{"compound": "bare α-quartz SiO2(0001) closed by siloxane bridges", "system": "etch step (*O)2SiF2 + HCl(g) → (*O)SiClF2 + *OH (HCl breaking the Si-O back bond; once the site has reacted with 2 HF), 1.44 nm² cell", "method": "r²SCAN+rVV10", "remark": "one edge is a state of the slab's back", "theoretical initial thin-slab band gap including surface states [eV]": 6.34, "theoretical transition-state bandgap of the thin slab with surface states [eV]": 5.53, "theoretical gap between the highest occupied and lowest unoccupied levels of the thin slab with adsorbed products, including surface states [eV]": 6.18}
{"compound": "monoclinic HfO2", "space_group": "P21/c", "system": "magnesium incorporated on the hafnium sublattice neighboring silicon incorporated on the hafnium sublattice (Mg_Hf–Si_Hf), charge -1, spin 1/2, about C1 symmetry, nucleus: Mg with 6 O at 2.06 to 2.30 Å, part of the defect, 3.1 Å from the atom with the most spin", "method": "PBEsol on HSE06 geometries", "remark": "this charge is never the stable one; the isotropic part lacks core polarization", "²⁵Mg isotropic hyperfine coupling constant [MHz]": 0.00, "anisotropic ²⁵Mg hyperfine coupling constant b (A∥ = a + 2b) [MHz]": -0.12}
{"compound": "adsorbate-free, TiO2-terminated (001) slab of tetragonal SrTiO3", "system": "etch step ClF3(g) → Cl (on 2 O) + 3 F (each on 1 Ti) (ClF3 breaking its Cl-F bond), 1.21 nm² cell", "method": "transition-state theory on rev-vdW-DF2//r²SCAN+rVV10", "remark": "not checked against measurements; a lower path may exist", "log10 of the surface reaction rate constant in s⁻¹ at 25 °C, from the adsorbed state": 9.3, "log10 of the surface reaction rate constant in s⁻¹ at 250 °C, from the adsorbed state": 10.6, "log10 of the surface reaction rate constant in s⁻¹ at 600 °C, from the adsorbed state": 11.3}
{"compound": "noncentrosymmetric orthorhombic Pca2₁ polymorph of ZrO2", "system": "(011) film at -3% biaxial strain, uniform polarization reversal with oxygen crossing the cation planes, through Pbcm", "method": "HSE06 on r²SCAN+rVV10 geometries", "theoretical band gap (at the transition state) [eV]": 5.71}
{"compound": "TaN", "space_group": "P-6m2", "system": "cleavage fracture on a (10-10) plane decorated with S_N substitutional defects, WC-type structure, 2.95 S per nm² or 1 per 4 primitive cells of the plane, neutral cell, cut between atomic planes 1.70 Å apart, with N outermost on one side and Ta on the other", "method": "r2SCAN meta-GGA", "remark": "not checked against measurements; r2SCAN probably overstates the clean faces' magnetism; the clean faces are a reconstruction, which may need heat to form", "change in relaxed work of separation per S atom (bulk-to-surface segregation energy, negative if embrittling) [eV]": -3.63, "relative change in relaxed W_sep vs. the pure crystal [%]": -41.2, "Griffith work of fracture after relaxation (both fracture surfaces together) [J/m²]": 2.45}
{"compound": "hydroxylated hexagonal La2O3(0001) surface at a coverage of 10.0 OH nm⁻²", "system": "surface O atom (bonded to 5 La; 3.3 Å below the adsorbate-free surface's top heavy atom) beside the adsorbed product of the step O-H* + AlMe3 → O-AlMe2* + CH4, coverage 0.83 per nm²", "method": "r²SCAN+rVV10", "remark": "one of several forms of this termination; the surface is metastable, as it has a lower form; the product may have lower forms", "smallest bond length d(O–La) [Å]": 2.44, "length of the longest oxygen–lanthanum bond [Å]": 3.01}
{"compound": "HfZrO4", "space_group": "Pc", "system": "strontium incorporated on the hafnium sublattice (Sr_Hf), net spin 1 μB at charge +1 and 0 μB at charge 0", "method": "HISS", "remark": "the same atoms are lower as another defect; such values missed their lab check", "vertical transition energy for radiative electron capture, initial charge state +1 [eV]": 3.76}
{"compound": "V_O near the a-La2O3/a-HfO2 interface", "system": "5.4 Å into the amorphous HfO2 from interface 1, at a site bonded to 3 Hf", "method": "HSE06 hybrid DFT", "remark": "one site in one model; the glass itself may hold the carrier; not converged with the cell's size; a lower structure may be missing; this method missed its lab check; includes rebonding", "ΔQ = (Σ mi ΔR_i²)^½ between charge states +2 and 0 [amu^½ Å]": 19.8}
{"compound": "α-Al2O3", "space_group": "R-3c", "system": "calcium incorporated on the aluminum sublattice neighboring an interstitial copper atom (Ca_Al–Cu_i), charge -1, spin 1/2, about C3 symmetry, nucleus: O with 3 Al at 1.79 to 1.88 Å and 1 Cu at 2.10 Å, 2.46 Å from the atom with the most spin, mean of 3 alike", "method": "r²SCAN on HSE06 geometries", "remark": "this charge is never the stable one; in a test radical the isotropic part was over 25% off the all-electron value", "a_iso(¹⁷O) [MHz]": -167, "uniaxial hyperfine constant b of the oxygen-17 nucleus (A∥ = a + 2b) [MHz]": -14.1}
{"compound": "MgZnO2", "space_group": "Pmc21", "system": "Ni on Mg's site, an ordered alloy", "method": "r²SCAN with HSE06 band edges", "remark": "less sure for a partly filled d or f shell; the host's gap may be too narrow; this method missed its lab check", "charge-state transition level (0/+) referenced to the VBM [eV]": 1.91, "donor ionization energy (0/+) [eV]": 1.96}
{"compound": "the gas-phase dissociative ionization e⁻ + c-C4H3F5 → C4H3F4 (SMILES F[C]1CC(F)C1(F)F) + F⁺ + 2 e⁻", "system": "parent molecule: 1,1,2,2,3-pentafluorocyclobutane", "method": "CCSD(T)//ωB97X-D3(BJ)", "thermochemical threshold Eth(0 K) [eV]": 22.42}
{"compound": "the reaction Ru(acac)2(CO)2* → Ru(acac)2(CO)* + CO* on Ru(0001) precovered with 3.8 NH per nm²", "system": "1.59 nm² cell, acac: acetylacetonate", "method": "harmonic transition-state theory on optB88-vdW//rev-vdW-DF2", "remark": "the same calculation in rev-vdW-DF2 missed its lab check on clean surfaces' barriers; may be too fast, as any rise to the separated fragments isn't counted", "decadic logarithm of the forward rate coefficient in s⁻¹ at 200 °C": 12.0, "decadic logarithm of the forward rate coefficient in s⁻¹ at 300 °C": 12.2, "decadic logarithm of the forward rate coefficient in s⁻¹ at 400 °C": 12.3}
{"compound": "amorphous In-Zn mixed oxide with a molar In-to-Zn ratio of 5:1", "system": "O atom (bonded to 3 In and 1 Zn; 2.63 Å from the defect) at an O vacancy with one H 3.4 Å away (charge -1; as H on metal; the missing O was bonded to 3 In and 1 Zn; the metals nearest to the vacant site are In at 1.7 Å, In at 2.0 Å, In at 2.4 Å, In at 2.5 Å and Zn at 3.7 Å)", "method": "r2SCAN meta-GGA", "remark": "not checked against measurements; a learned potential made the glass; the structure isn't a minimum in HSE06; it may ionize in a larger cell; metals trap two of the electrons, and in HSE06 such forms are almost never as stable as charge +1; without the cell's charged background, about 0.2 eV higher per unit of positive charge; with the core hole its sign may differ", "initial-state contribution to the O 1s binding energy shift from the average over O atoms in the defect-free film [eV]": 0.28, "initial-state O 1s core-level shift (CLS) from the same atom's binding energy in the pristine structure [eV]": 0.13}
{"compound": "Si0.5Ge0.5(100)-(2×1) with the dangling bond of every dimer atom saturated by one H", "system": "surface Si atom (bonded to 2 Si and Ge, and to In of the adsorbate; level with the adsorbate-free surface's top heavy atom) beside the adsorbed product of the step Si-H* + InMe3 → Si-InMe2* + CH4, coverage 0.82 per nm²", "method": "r²SCAN on r²SCAN+rVV10 geometries", "remark": "one random arrangement of the alloy; the product may have lower forms", "initial-state Bader charge of Si (no core hole) [e]": 0.03, "Bader charge of Si with the core hole (hole charge included) [e]": -1.12}
{"compound": "Mo", "space_group": "Im-3m", "system": "ordered Se-for-Mo substitution (1 per 16 Mo sites), neutral Mo15Se cell of symmetry Pm-3m, in tension along [100], other stresses relaxed", "method": "DFT (PBEsol)", "true stress at 1% elongation [GPa]": 3.01, "true stress at 2.5% elongation [GPa]": 7.21, "true stress at 5% elongation [GPa]": 13.5, "true stress at 7.5% elongation [GPa]": 18.7, "true stress at 10% elongation [GPa]": 22.6, "true stress at 12.5% elongation [GPa]": 24.3}
{"compound": "non-crystalline In–Ga–Zn oxide with [In]:[Ga]:[Zn] = 2:1:3", "system": "O atom (neighbours Ga at 1.85 Å (which has 4 O), In at 2.03 Å (4 O), In at 2.18 Å (5 O); 2.21 Å from the defect) at an O vacancy (charge +2; the missing O was bonded to 3 In and 1 Ga; nearest metals In at 2.2 Å, In at 2.3 Å, In at 2.5 Å, Ga at 2.6 Å and Ga at 3.1 Å)", "method": "LAK with a full core hole on r²SCAN geometries", "remark": "such values missed their lab check; a learned potential made the glass", "O K-edge XAS onset shift vs. the same atom in the defect-free structure [eV]": 0.22, "O K-edge absorption centroid shift relative to the same atom without the defect [eV]": -0.05}
{"compound": "reaction Rh(C2H4)2(Cp)* + O* → Rh(cyclo[CCHCHCHCH])(C2H4)2* + OH* on Rh(211) precovered with 7.9 O per nm²", "system": "1.78 nm² cell", "method": "r²SCAN+rVV10//rev-vdW-DF2", "remark": "the same calculation in rev-vdW-DF2 missed its lab check on clean surfaces' barriers; the layer rearranges into a higher form than its reference, and a lower one may exist; the slab's lower magnetic state isn't used; the clean surface's cell may differ in width", "transition-state energy relative to that on the clean surface, both referenced to the gas phase [eV]": 2.77}
{"compound": "beta-Ga2O3", "space_group": "C2/m", "system": "carbon incorporated on the oxygen sublattice neighboring the oxygen vacancy (C_O–V_O), on the O site with 4 Ga neighbours at a mean 2.01 Å and the O site with 3 Ga neighbours at a mean 1.87 Å, net spin 0 μB at charge +2 and 1 μB at charge +1, in a metastable form at charge +1", "method": "HSE06 hybrid DFT", "remark": "one charge is never the lowest (negative U); one vibration describes it poorly; the host also self-traps holes; from an extrapolated curve; such barriers missed their lab check, and real ones can be far lower", "Marcus barrier for valence-band hole capture by the +1 charge state [eV]": 0.27}
{"compound": "4H-SiC (space group P6₃mc) in which Ti replaces 6.25% of the C atoms (3.0×10²¹ cm⁻³)", "system": "periodic array of neutral dopants, site beside 4 Si (quasi-cubic), at the undoped r2SCAN lattice, site symmetry m, no spin-orbit coupling", "method": "HSE06 on r²SCAN geometries", "remark": "not checked against measurements; the structure may be peculiar to so small a cell", "center of gravity of the titanium d level in the conduction band referenced to the valence band maximum [eV]": 4.42, "lowest energy of the titanium d level in the conduction band, referenced to the top of the valence band [eV]": 3.32, "E_max(Ti d level in CB) − Ev [eV]": 6.26, "filling factor of the Ti d level inside the conduction band (CB) [%]": 0.0, "percentage titanium character of the resonant Ti d level in the conduction band [%]": 40}
{"compound": "ordered inverse spinel Zn2SnO4", "space_group": "P4122", "system": "interstitial nitrogen atom (N_i)", "method": "r²SCAN with HSE06 band edges", "remark": "a lower state may be missing; an unsure finite-size correction; the host's gap may be too narrow", "charge-state transition level (2+/3+) referenced to the VBM [eV]": 0.93, "charge-state transition level (2+/3+) under the CBM [eV]": 2.34}
{"compound": "N2O adsorbed on a free monolayer of WSe2", "system": "coverage 0.66 per nm², intact", "method": "r²SCAN+rVV10", "net atoms-in-molecules (Bader) charge on the adsorbate [e]": -0.02, "E_vac(after adsorption) − E_vac(before adsorption) [eV]": -0.02}
{"compound": "transition state of the gas-phase protolysis Ru(MeCp)2 + HCl → Ru(MeCp)Cl + MeCpH", "system": "singlet path; MeCpH: 1-methylcyclopentadiene", "method": "ωB97X-D3(BJ)", "H-C distance (forming bond) [Å]": 1.15, "forming-bond H-C Mayer BO": 0.77}
{"compound": "Co", "space_group": "P63/mmc", "system": "under a constant hydrostatic pressure of 8 GPa, in tension along [0001], other stresses relaxed, stress and strain counted from the hydrostatic state", "method": "DFT (PBEsol)", "remark": "past the first instability in PBEsol", "deformation enthalpy at 27.5% elongation [meV/atom]": 577.1, "deformation enthalpy at 30% elongation [meV/atom]": 647.9, "deformation enthalpy at 32.5% elongation [meV/atom]": 718.3, "deformation enthalpy at 35% elongation [meV/atom]": 788.1, "deformation enthalpy at 37.5% elongation [meV/atom]": 856.9}
{"compound": "4H-SiC", "system": "magnesium incorporated on the silicon sublattice neighboring phosphorus incorporated on the silicon sublattice (Mg_Si–P_Si), 4H polytype, charge +1, spin 1, on the quasi-cubic site of Si and the quasi-cubic site of Si, about C1 symmetry", "method": "DD-PBE0 on HSE06 geometries", "remark": "such values missed their lab check; not corrected for spin contamination; D's sign means little", "ZFS parameter D (spin-spin only) [MHz]": -1317, "spin-spin ZFS parameter abs(ESS) [MHz]": 437}